Computed values

Formula & System & Method & Remark & Result \\
\hline
reaction Co(CH3C(O)CHC(CH2)O)(acac)2* → Co(acac)2* + CH3C(O)CHC(CH2)O* on Al/Co-terminated CoAl(110) & acac: acetylacetonate & optB88-vdW//rev-vdW-DF2 & the same calculation in rev-vdW-DF2 missed its lab check; close to its periodic image, so may depend on the cell's size; no saddle was found on the path & ΔE_max of the proposed path vs. adsorbed reactant 0.20 eV \\
gaseous PdCp(allyl) & name: (allyl)(cyclopentadienyl)palladium & binary-encounter-Bethe (BEB) theory on Hartree-Fock orbitals with an ωB97M-V threshold & not checked against measurements; Hartree-Fock's electronic state may differ from DFT's & total electron-impact ionization cross section at 50 eV 22.3 Å²; total electron-impact ionization cross section at 70 eV 23.6 Å²; total electron-impact ionization cross section at 100 eV 23.1 Å²; total electron-impact ionization cross section at 200 eV 18.6 Å²; total electron-impact ionization cross section at 500 eV 11.0 Å²; total electron-impact ionization cross section at 1000 eV 6.73 Å² \\
bare Ru(0001) & F atom (in C2H6FSi; bonded to Si, and to Ru of the surface) of reacted SiMe3F (split into C2H6FSi (on Ru) and CH3 (on Ru)), coverage 0.99 per nm² & r2SCAN+rVV10 & other products may be lower & F-Si bond distance 1.68 Å; d(F–Ru_surf) 2.27 Å; vertical offset Δz from the highest non-H atom of the pre-adsorption surface 2.3 Å \\
adsorbate-free W(110) surface & ordered monolayer of the thiol C11H24S (R-SH → RS* + ½ H2, R = undecyl), coverage 4.72 molecules nm⁻², 1 per surface cell & rev-vdW-DF2 & not checked against measurements & reaction energy per molecule relative to the uncoated surface and gas-phase molecules (negative = favorable) -3.21 eV; areal reaction energy ΔE/A (uncoated surface and gas as reference, ΔE < 0 favorable) -15.2 eV/nm²; bare-surface work function Φ_0 5.07 eV \\
intermediate of the gas-phase oxidative addition CoCp(CO) + Si2H6 → Co(SiH3)2Cp(CO) & triplet spin state, new bonds formed and old bonds not yet broken & r2SCAN-D4//ωB97X-D3(BJ) & not checked against measurements & ΔH(298 K) relative to separated reactants -47.2 kJ/mol \\
amorphous phase of In-Ga-Zn-O with 2:1:3 cation stoichiometry & In atom (bonded to 5 O at 2.05 to 2.35 Å) (the lower in coupling of 2 such), quenched sample no. 2, free of defects & r2SCAN with semicore states & such values missed their lab check, which had only other elements; a learned potential made the glass; the sign means little, as η is near 1 & ¹¹⁵In quadrupolar coupling constant C_Q -326 MHz \\
a shorted capacitor of polar (Pca21) ZrO2 (001) between N-ended WN(0001) electrodes & 8 cation planes thick, NiAs-type WN strained to fit the film, abrupt single-domain model, polarization counted from cubic fluorite & RPBE on r2SCAN+rVV10 geometries & the same calculation in r2SCAN+rVV10 missed its lab check; the electrode is strained by up to 6.8%; an electrode reconstructed; includes any change in the interface's bonding & ΔΦ_B for electrons (P away from electrode − P toward electrode) -1.56 eV \\
isolated Ir adatom on Ir(111) with 0.25 ML of Pd substituted into the surface layer & - & transition-state theory on RPBE with r2SCAN+rVV10's prefactor & not checked against measurements; the added element's arrangement is assumed & single-path hopping rate in the most favorable direction at 25 °C 1.4e-09 s⁻¹; single-path hopping rate in the most favorable direction at 100 °C 2.8e-05 s⁻¹; single-path hopping rate in the most favorable direction at 250 °C 2.2 s⁻¹; single-path hopping rate in the most favorable direction at 400 °C 1100 s⁻¹ \\